First-principles data

RbZnP3O9 (R32)
functional: r²SCAN
hole mass (in the ab plane): 5.4 m_e
hole mass (along c): 12 m_e

FeSn2O2Cl2 (C2/m)
functional: r2SCAN+U+rVV10
hole mass (at 17° from [101]): 1.6 m_e
hole mass (at 10° from [10−1]): 2.8 m_e
hole mass (along b): 3.3 m_e

C18H28F6O6Zn (P-1)
functional: r2SCAN+rVV10
hole mass (at 7° from [11−1]): 8.2 m_e
hole mass (at 24° from a): 38 m_e

SrLa4Al4TiO15 (Cmmm)
functional: r²SCAN
hole mass (along a): 1.5 m_e
hole mass (along b): 1.7 m_e
hole mass (along c): 2.5 m_e

KTe3O6F (R-3)
functional: r²SCAN
hole mass (in the ab plane): 1.7 m_e
hole mass (along c): 44 m_e

BaAg2TiO4 (I222)
functional: r²SCAN
hole mass (along c): 0.94 m_e
hole mass (along a): 1.0 m_e
hole mass (along b): 1.6 m_e

C22H16F6N4O8S2U (P-1)
functional: r2SCAN+rVV10
hole mass (at 3° from a): 1.4 m_e
hole mass (at 8° from [011]): 17 m_e

TlAs2O6 (P-31m)
functional: r²SCAN
hole mass (in the ab plane): 2.6 m_e
hole mass (along c): 0.99 m_e

SnTc2F8 (C2/m)
functional: r2SCAN+rVV10
hole mass (along b): 0.68 m_e
hole mass (at 7° from a): 1.1 m_e
hole mass (at 7° from the normal to the ab plane): 6.7 m_e

ZnNiPtO4 (Imma)
functional: r2SCAN+U
hole mass (along a): 0.84 m_e
hole mass (along c): 19 m_e

molybdic oxide (Pc)
functional: r2SCAN+rVV10
hole mass (along b): 2.5 m_e
hole mass (at 3° from the normal to the ab plane): 3.2 m_e
hole mass (at 3° from a): 14 m_e

Pb(SCN)2 (C2/c)
functional: r2SCAN+rVV10
hole mass (normal to the bc plane): 0.38 m_e
hole mass (along b): 0.81 m_e
hole mass (along c): 6.3 m_e